According to MEAM (force field), TiCo (R-3m) (remark: doubtful: the cell and its end members may not have kept one structure) has a ΔH_mix from the P63/mmc end members Ti and Co of -359.4 meV atom⁻¹.